Calculated properties

Q: What does G₀W₀@r2SCAN (with r2SCAN's spin-orbit coupling added) give for CsGeTe2 (P21/c)?
A: The computed minimum direct band gap (G0W0+SOC) is 1.60 eV and the computed energy of the minimum direct gap above E_g in G₀W₀ with SO coupling is 0.06 eV.

Q: What does G₀W₀@r2SCAN (with r2SCAN's spin-orbit coupling added) give for Ba2In4AsP3 (P3m1)?
A: The computed minimum direct band gap (G0W0+SOC) is 0.64 eV and the computed energy of the minimum direct gap above E_g in G₀W₀ with SO coupling is 0.00 eV.

Q: What does G₀W₀@r2SCAN (with r2SCAN's spin-orbit coupling added) give for 2H-tungsten telluride?
A: The computed minimum direct band gap (G0W0+SOC) is 1.07 eV and the computed energy of the minimum direct gap above E_g in G₀W₀ with SO coupling is 0.01 eV.

Q: What does G₀W₀@r2SCAN (with r2SCAN's spin-orbit coupling added) give for trigonal TlIn₅P₆ (P31m, No. 157)?
A: The computed minimum direct band gap (G0W0+SOC) is 1.09 eV and the computed energy of the minimum direct gap above E_g in G₀W₀ with SO coupling is 0.00 eV.